| formula | case | theory | remark | quadrupole coupling C_Q of ¹⁷O [MHz] |
|---|---|---|---|---|
| low-density amorphous structure of InGaZnO₄ at 4.75 grams per cubic centimetre | O atom (bonded to 1 In and 2 Ga at 1.89 to 2.22 Å), defect-free, quenched sample 4 | LAK on r2SCAN geometries | such values missed their lab check; a learned potential made the glass | 4.49 |